First-principles data

Nb9Rh [P4/m] | a learned potential, on a structure that the potential relaxed and DFT didn't | volume after relaxation with a machine-learning interatomic potential instead of DFT 17.31 A^3/atom | formation energy from a machine-learning potential on its own relaxed structure without DFT relaxation -0.125 eV atom⁻¹ | ΔE_MLIP vs. competing phases (MLIP-relaxed, not DFT-relaxed) 5 meV atom⁻¹
GaThN [No. 63], wavelength: 1064, thickness: 10 | r2SCAN, from the optical spectrum | free-carrier plasma frequency ω_p 3.97 eV
rock salt scandium monosulfide | PET-MAD, harmonic (on a structure that the potential relaxed and DFT didn't) | lowest Γ-point optical phonon frequency from a machine-learned potential (negative if imaginary) 324 cm-1 | maximum phonon frequency at Γ from a machine-learned interatomic potential (no NAC) 324 cm-1 | lowest cell-doubling zone-boundary phonon frequency (MLIP, imaginary modes shown as negative) 116 cm-1 | frequency of the most unstable phonon mode with a machine-learned interatomic potential (negative, or 0 if all modes are stable) 0 cm-1 | highest phonon frequency from a machine-learned interatomic potential 328 cm-1 | first moment of the normalised phonon DOS from a machine-learned potential 221 cm-1
Sn2SeI2 [No. 166] | rev-vdW-DF2 | density 5.41 g/cm³ | formation energy ΔE_cp relative to the most competing phases 13 meV atom⁻¹